| formula | symmetry | theory | density of states at the Fermi energy including spin-orbit interaction [per eV per atom] | E_coh with spin-orbit coupling [eV atom⁻¹] |
|---|---|---|---|---|
| Pt2Mg3Sc3 | #189 | DFT (r2SCAN) | 0.65 | 4.15 |